Computed values

We ran HSE06 + spin-orbit coupling on p-type conduction in Ni3Ba2O8 [C2/m] and found that its thermopower S with 1e+18 carriers/cm³ at 900 K is 813 uV/K, its thermopower S with 1e+19 carriers/cm³ at 900 K is 614 uV/K, its thermopower S with 1e+20 carriers/cm³ at 900 K is 416 uV/K and its thermopower S with 1e+21 carriers/cm³ at 900 K is 219 uV/K.
We ran HSE06 + spin-orbit coupling on holes in Zn3(AsO4)2·8H2O [C2/m] (remark: The holes are so heavy that they may hop rather than move in bands, which the calculation assumes) and found that its thermopower S with 1e+18 carriers/cm³ at 900 K is 816 uV/K, its thermopower S with 1e+19 carriers/cm³ at 900 K is 618 uV/K, its thermopower S with 1e+20 carriers/cm³ at 900 K is 420 uV/K and its thermopower S with 1e+21 carriers/cm³ at 900 K is 225 uV/K.